Benchmark for Ba5Bi3 (P63/mcm)

### Lattice constant c
| source | value | notes |
|---|---|---|
| r2SCAN | 7.975 Å | calculated |
| PBEsol | 7.76 Å | calculated |
| expt. | 7.79 Å | Mn5Si3 type, X-ray diffraction |

### Lattice constant a
| source | value | notes |
|---|---|---|
| r2SCAN | 10.27 Å | calculated |
| PBEsol | 10.17 Å | calculated |
| expt. | 10.13 Å | Mn5Si3 type, X-ray diffraction |

### Density
| source | value | notes |
|---|---|---|
| PBEsol | 6.259 g/cm³ | calculated |
| r2SCAN | 6.03 g/cm³ | calculated |
| PBE | 5.99 g/cm³ | calculated |
| r²SCAN+rVV10 | 6.18 g/cm³ | calculated |
| expt. | 6.31 g/cm³ | Mn5Si3 type, X-ray diffraction |